Calculated properties

Si(100)-(2×1), with one Cl on each dimer atom, etch step (*Si)2SiCl2 + HCl(g) → (*Si)SiCl3 + *SiH (HCl breaking the Si-Si back bond; once the site has reacted with 1 HCl), 1.18 nm² cell | transition-state theory on ωB97M-V//r²SCAN+rVV10 with a CCSD(T) cluster correction (remark: r2SCAN+rVV10 missed its lab check on barriers; includes the strain of a crowded layer) | log10 of the rate of crossing the barrier in s⁻¹ (from the gas at 1 Torr, per free site, 25 °C): -27.4 | log10 of the rate of crossing the barrier in s⁻¹ (from the gas at 1 Torr, per free site, 250 °C): -14.6 | log10 of the rate of crossing the barrier in s⁻¹ (from the gas at 1 Torr, per free site, 600 °C): -7.6 | log10 of the rate constant of crossing the barrier in s⁻¹ (from the adsorbed state, 25 °C): -21.8 | log10 of the rate constant of crossing the barrier in s⁻¹ (from the adsorbed state, 250 °C): -8.0
α-cristobalite SiO2(101) surface with 4.9 single silanols/nm², etch step (*O)2TiF2 + HF(g) → (*O)TiF3 + *OH (HF breaking the Ti-O back bond; once the site has reacted with 1 HF; Ti in place of the reacting Si atom; the site also has a dative bond to *OH), supercell cross-section 1.63 nm² | transition-state theory on HSE06-D3(BJ)//r²SCAN+rVV10 (remark: r2SCAN+rVV10 missed its lab check on barriers) | log10 of the rate of crossing the barrier in s⁻¹ (from the gas at 1 Torr, per free site, 250 °C): 2.7 | log10 of the rate of crossing the barrier in s⁻¹ (from the gas at 1 Torr, per free site, 600 °C): 2.6 | log10 of the rate constant of crossing the barrier in s⁻¹ (from the adsorbed state, 25 °C): 2.7 | log10 of the rate constant of crossing the barrier in s⁻¹ (from the adsorbed state, 250 °C): 7.0 | log10 of the rate constant of crossing the barrier in s⁻¹ (from the adsorbed state, 600 °C): 9.2